When molybdenum on the ruthenium sublattice at the γus configuration for (10-10) slip by 1/3[-12-10] in Ru in P6₃/mmc, No. 194 is calculated with r2SCAN, the net atomic charge of Mo from Bader analysis, site nearest the fault plane is 0.84 e, the nearest-neighbour distance of Mo at the site closest to the fault plane is 2.541 angstrom, the Bader charge on Mo in the bulk-like region far from the fault is 0.84 e, the nearest-neighbor distance of Mo far from the fault is 2.65 angstrom and the relaxation volume far from the fault is 1.9 Å^3.
We ran r²SCAN on r²SCAN+rVV10 geometries on a surface Mo atom (bonded to H and 10 Mo, and to C of the adsorbate; level with the adsorbate-free surface's top heavy atom; one of 2 alike) beside the adsorbed product of the step Pt(MeCp)Me3 → Pt(MeCp)Me2* + Me* on Mo(110) (clean surface) (coverage = 0.89/nm2) (remark: the product may have lower forms) and found that its net Bader charge of the molybdenum atom in the ground state is 0.16 e and its Bader charge of Mo with the core hole (hole charge included) is -0.28 e.
We ran r²SCAN on r²SCAN+rVV10 geometries on a Mo atom (in F5Mo; bonded to 5 F, and to C of the surface) of reacted MoF6 (split into CH3F5Mo (with CH3 from the slab, with no bond to the surface) and F (on Si)) on amorphous SiO2 with 2.1 OSiMe3 and 2.1 OH per nm² (coverage = 0.69/nm2) (remark: one small patch, and a learned potential made the glass; the surface is metastable, as it has a lower form; other products may be lower; less sure, as electrons probably drifted into a level that the hole pulls down) and found that its Bader charge of Mo with the core hole (hole charge included) is 2.51 e and its screening electrons gained by the adsorbate with the core hole (Bader count, which overstates charge transfer) is 0.76.
When molybdenum on the copper sublattice at the γus configuration for (111) slip by 1/6[11-2] in Cu in Fm-3m, No. 225 is calculated with r2SCAN, the net atomic charge of Mo from Bader analysis, site nearest the fault plane is 0.57 e, the nearest-neighbour distance of Mo at the site closest to the fault plane is 2.524 angstrom, the Bader charge on Mo in the bulk-like region far from the fault is 0.56 e, the nearest-neighbor distance of Mo far from the fault is 2.568 angstrom and the relaxation volume far from the fault is 5.6 Å^3.
When free-standing defect-free H-phase WSe₂ monolayer with one Mo adatom, at 4% biaxial tensile strain (at its landing site) is calculated with r²SCAN+rVV10, the Bader charge of Mo is 0.74 e, the shortest Mo-Se distance is 2.57 angstrom and the shortest Mo-W distance is 2.96 angstrom.
We ran r2SCAN on Mo-for-W substitution in amorphous W₂N (averaged over sites) (remark: a learned potential made the glass) and found that its Bader charge of Mo is 0.33 e, its VB(Mo) is 15.1 Å^3, its magnetic moment per Mo atom is 0.0 Bohr magnetons and its shortest Mo–X distance (X = any atom) is 2.36 angstrom.
We ran r²SCAN on r²SCAN+rVV10 geometries on a surface Mo atom (bonded to 3 N; 0.3 Å below the surface's top heavy atom; one of 8 alike) of clean β-Mo₂N(001) surface and found that its net Bader charge of the molybdenum atom in the ground state is 0.92 e and its Bader charge of Mo with the core hole (hole charge included) is 0.52 e.
We ran r2SCAN on molybdenum on the gold sublattice at the γus configuration for (111) slip by 1/6[11-2] in Au in Fm-3m, No. 225 and found that its net atomic charge of Mo from Bader analysis, site nearest the fault plane is 1.06 e, its nearest-neighbour distance of Mo at the site closest to the fault plane is 2.839 angstrom, its Bader charge on Mo in the bulk-like region far from the fault is 1.07 e, its nearest-neighbor distance of Mo far from the fault is 2.894 angstrom and its relaxation volume far from the fault is 0.0 Å^3.
We ran r²SCAN on r²SCAN+rVV10 geometries on a Mo atom (in ClMoO2; bonded to 2 O and Cl, and to As of the surface) of the adsorbed product of the step MoO2Cl2 → MoO2Cl* + Cl* on pristine GaAs (110) facet (coverage = 0.74/nm2) (remark: the product may have lower forms) and found that its net Bader charge of the molybdenum atom in the ground state is 2.09 e.
We ran r2SCAN on a Mo atom (bonded to 2 O at 2.19 to 2.20 Å and 7 Mo at 2.54 to 3.10 Å; in the electrode's outer plane) in a stack of Mo(110)/amorphous Al₂O₃/Mo(110) with an excess of 6.2 O atoms nm⁻² (remark: one small model of the interface; the stack has a lower, rebuilt form) and found that its ground-state net Bader charge on the molybdenum atom is 0.41 e.
We ran r2SCAN on a Mo atom (bonded to 1 O at 2.16 Å and 8 Mo at 2.56 to 3.14 Å; in the electrode's outer plane) in a stack of Mo(110)/amorphous SiO₂/Mo(110) with an excess of 1.8 O atoms nm⁻² (remark: one small model of the interface; the stack has a lower, rebuilt form) and found that its ground-state net Bader charge on the molybdenum atom is 0.25 e.
We ran r2SCAN on a F atom occupying a S lattice site in molybdenite (MoS₂) in P6₃/mmc, No. 194 (2H polytype, experimental lattice constants, charge state -1) and found that its atoms-in-molecules (AIM) charge of one molybdenum atom 3.5 Å from the defect's center is 1.24 e, its atoms-in-molecules (AIM) charge of one sulfur atom 3.8 Å from the defect's center is -0.62 e, its atoms-in-molecules (AIM) charge of one sulfur atom 4.1 Å from the defect's center is -0.63 e and its average net Bader charge of 2 sulfur atoms at a distance of 4.8 Å from the defect centre is -0.65 e.
When a Mo atom (bonded to 6 F, and to N of the surface) of intact adsorbed MoF6 on bare cubic TaN(100), distorted (coverage 0.65 per nm²) is calculated with r²SCAN on r²SCAN+rVV10 geometries (remark: the thin slab distorts; the surface is metastable, as it has a lower form; at best metastable, as a reacted form is lower), the net Bader charge of the molybdenum atom in the ground state is 2.13 e, the Bader charge of Mo with the core hole (hole charge included) is 1.79 e and the screening electrons gained by the adsorbate with the core hole (Bader count, which overstates charge transfer) is 1.17.
When a Mo atom (in ClMoO2; bonded to 2 O and Cl, and to 2 N of the surface) of the adsorbed product of the step N-H* + MoO2Cl2 → N-MoO2Cl* + HCl on GaN(10-10) with one NH₂ on each surface Ga atom and one H on each surface N atom (coverage = 1.01/nm2) is calculated with r²SCAN on r²SCAN+rVV10 geometries (remark: the product may have lower forms), the net Bader charge of the molybdenum atom in the ground state is 2.50 e.
When an extra Mo atom in fluorosilicate glass (SiOF) with 7% F (charge q = +1, average of all cells) is calculated with r2SCAN (remark: the glass is a bond-switching model), the Bader charge of molybdenum (Mo) at the beginning of the diffusion hop is 0.90 e, the total spin moment at the initial state (IS) of the hop is 5 Bohr magnetons, the nearest-neighbor distance of Mo in the initial state of migration is 2.26 angstrom and the distortion energy of the amorphous matrix in the initial state of migration is 0.47 eV.
When an extra Mo atom in amorphous Zn2SiO4 (charge +3, mean over cells) is calculated with r2SCAN (remark: a learned potential made the glass; a saddle is unconfirmed), the Bader net charge qB of Mo at the top of the migration barrier is 1.83 e, the net spin moment at the migration saddle point is 3 Bohr magnetons, the distance from Mo to its nearest atom at the transition state of migration is 1.94 angstrom and the transition-state strain energy of the glass matrix for migration is 7.61 eV.
We ran r2SCAN on Mo interstitial in a-Zr₄₁Si₁₁N₄₈ (relaxed from the largest voids, site-averaged) (remark: a learned potential made the glass) and found that its Bader charge of Mo at its equilibrium site is 0.63 e, its atomic volume of Mo at its relaxed site from Bader analysis is 17.1 Å^3, its atomic magnetic moment of Mo at a local energy minimum is 0.0 Bohr magnetons and its shortest interatomic distance from Mo after relaxation is 2.09 angstrom.
When Mo hopping between interstitial positions in WSi₂ in I4/mmm, No. 139 is calculated with r2SCAN, the Bader charge on Mo at the saddle point is -0.81 e, the Mo magnetic moment at the saddle point is 0.0 Bohr magnetons, the V_rel (saddle point) is 28.6 Å^3, the d_min(Mo-Si) at the TS is 2.11 angstrom and the d_min(Mo-W) at the TS is 2.48 angstrom.
When Mo interstitial in a-La₂O₃ (total cell charge +3, mean over cells of the lowest-energy site) is calculated with r2SCAN (remark: a learned potential made the glass), the Bader charge of Mo is 1.86 e and the M_tot is 3 Bohr magnetons.
We ran r2SCAN on Mo occupying the Al site at the (110) glide plane, sheared to the top of the [001] slip barrier, in RuAl in Pm-3m, No. 221 (remark: this method probably overstates the magnetism) and found that its net atomic charge of Mo from Bader analysis, site nearest the fault plane is 0.78 e, its nearest-neighbour distance of Mo at the site closest to the fault plane is 2.453 angstrom, its Bader charge on Mo in the bulk-like region far from the fault is 0.90 e and its nearest-neighbor distance of Mo far from the fault is 2.591 angstrom.
We ran r²SCAN on r²SCAN+rVV10 geometries on a Mo atom (in ClMoO2; bonded to 2 O and Cl, and to Si of the surface) of the adsorbed product of the step MoO2Cl2 → MoO2Cl* + Cl* on bare Si(100) slab with p(2×2) dimer buckling (coverage = 0.85/nm2) (remark: the product may have lower forms; less sure, as electrons probably drifted into a level that the hole pulls down) and found that its Bader charge of Mo with the core hole (hole charge included) is 1.38 e, its Mo local magnetic moment (spin part, with core hole) is -0.05 Bohr magnetons and its screening electrons gained by the adsorbate with the core hole (Bader count, which overstates charge transfer) is 1.01.
When Mo on Ta's site at the top of the slip by 1/2[1-11] on (110) in Ta in Im-3m is calculated with r2SCAN, the net atomic charge of Mo from Bader analysis, site nearest the fault plane is -0.66 e, the nearest-neighbour distance of Mo at the site closest to the fault plane is 2.745 angstrom, the Bader charge on Mo in the bulk-like region far from the fault is -0.65 e, the nearest-neighbor distance of Mo far from the fault is 2.801 angstrom and the relaxation volume far from the fault is -2.7 Å^3.
We ran r²SCAN+rVV10 on a single Mo atom on free-standing graphene with a one-ring six-atom hole (at its landing site) and found that its Bader charge of Mo is 1.26 e and its shortest Mo-C distance is 2.19 angstrom.
We ran r²SCAN on r²SCAN+rVV10 geometries on a Mo atom (in MoO2; bonded to 2 O, and to 3 Rh of the surface) of the adsorbed product of the step MoO2Cl* → MoO2* + Cl* (earlier: MoO2Cl2 dissociates at its bond to Cl) on Rh(111) (clean surface) (coverage = 1.01/nm2) (remark: the product may have lower forms) and found that its net Bader charge of the molybdenum atom in the ground state is 1.86 e, its Bader charge of Mo with the core hole (hole charge included) is 1.41 e and its screening electrons gained by the adsorbate with the core hole (Bader count, which overstates charge transfer) is 1.22.
When one Mo atom on free-standing monolayer 1H-MoSe2 with one Se vacancy in the upper face (where it lands from above) is calculated with r²SCAN+rVV10, the Bader charge of Mo is 0.49 e, the local magnetic moment on the Mo atom from Hirshfeld partitioning is 1.94 Bohr magnetons, the M_tot is 2 Bohr magnetons and the d(Mo-Mo)_min is 2.53 angstrom.
When one extra Mo atom in organosilicate glass (SiCOH) with a 1:1 methyl:Si ratio (charge q = +1, average of all cells) is calculated with r2SCAN (remark: the glass is a bond-switching model), the Bader charge of molybdenum (Mo) at the beginning of the diffusion hop is 1.28 e, the total spin moment at the initial state (IS) of the hop is 3.7 Bohr magnetons, the nearest-neighbor distance of Mo in the initial state of migration is 1.86 angstrom and the distortion energy of the amorphous matrix in the initial state of migration is 4.21 eV.
When a Mo atom (bonded to O and 4 Cl, and to O of the surface) of intact adsorbed MoOCl4 on amorphous Al₂O₃ bearing 7.2 OH groups per square nanometer (coverage = 0.90/nm2) is calculated with r²SCAN on r²SCAN+rVV10 geometries (remark: one small patch, and a learned potential made the glass; the surface is metastable, as it has a lower form), the net Bader charge of the molybdenum atom in the ground state is 2.44 e.
We ran r²SCAN on r²SCAN+rVV10 geometries on a Mo atom (in Cl4MoO; bonded to O and 4 Cl, and to O of the surface) of reacted MoOCl4 (split into Cl3MoO (on O) and Cl (on Hf)) on amorphous HfO₂ bearing 6.7 OH groups per square nanometer (coverage = 0.84/nm2) (remark: one small patch, and a learned potential made the glass; other products may be lower) and found that its net Bader charge of the molybdenum atom in the ground state is 2.50 e.
When an extra Mo atom in amorphous Ni50Zr50 (relaxed from the largest voids, mean over sites) is calculated with r2SCAN (remark: a learned potential made the glass), the Bader charge of Mo at the saddle point of the lowest-barrier hop is -0.79 e, the atomic volume of Mo from Bader analysis, saddle point of the easiest hop is 20.9 Å^3, the local magnetic moment of Mo at the transition state of the lowest-barrier jump is 0.0 Bohr magnetons and the minimum Mo–neighbour separation at the saddle point of the most facile hop is 2.43 angstrom.
We ran r²SCAN on r²SCAN+rVV10 geometries on a Mo atom (bonded to 6 C, and to Si of the surface) of intact adsorbed Mo(CO)6 on clean Si-Co-Si trilayer-terminated CoSi₂(111) (coverage = 0.91/nm2) (remark: at best metastable, as a reacted form is lower) and found that its net Bader charge of the molybdenum atom in the ground state is 1.40 e, its Bader charge of Mo with the core hole (hole charge included) is 1.08 e and its screening electrons gained by the adsorbate with the core hole (Bader count, which overstates charge transfer) is 0.82.
We ran r²SCAN on r²SCAN+rVV10 geometries on a Mo atom (in ClMoO2; bonded to 2 O and Cl, and to O of the surface) of reacted MoO2Cl2 (split into ClMoO2 (on Ga and O) and Cl (on Zn)) on bare amorphous InGaZnO4 (coverage 0.86 per nm²) (remark: one small patch, and a learned potential made the glass; other products may be lower) and found that its net Bader charge of the molybdenum atom in the ground state is 2.56 e.
We ran r²SCAN on r²SCAN+rVV10 geometries on a Mo atom (in Cl3MoO; bonded to O and 3 Cl, and to 2 Ir of the surface) of reacted MoOCl4 (split into Cl3MoO (on Ir) and Cl (on Ir)) on Ir(111) (clean surface) (coverage = 0.98/nm2) (remark: other products may be lower) and found that its net Bader charge of the molybdenum atom in the ground state is 1.83 e, its Bader charge of Mo with the core hole (hole charge included) is 1.37 e and its screening electrons gained by the adsorbate with the core hole (Bader count, which overstates charge transfer) is 1.23.